| crystal | symmetry | functional | remark | temperature derivative of the conduction band minimum energy at 300 K without thermal expansion [meV/K] | zero-point shift ΔE_CBM excluding lattice expansion [meV] | CB edge energy shift ΔEc at 300 K excluding lattice expansion [meV] |
|---|---|---|---|---|---|---|
| Mg3BN3 | P4/mmm | r²SCAN | By 300 K the gap moves by over half of itself, which is too much for a theory of second order | -0.25 | -192 | -221 |
| CsSm2CuSe4 | Cmcm | r²SCAN | - | -0.15 | -46 | -77 |